r2SCAN on HSE06 geometries predicts that Hf on Al's site next to interstitial O in α-Al2O3 in R-3c (charge +2, spin 1/2, about C1 symmetry, nucleus: O with 1 O at 1.35 Å and 3 Al at 1.90 to 2.14 Å, 1.35 Å from the atom with the most spin) has a ¹⁷O NQCC of -16.2 MHz and an atomic spin population (Voronoi partitioning) of 0.134 electrons.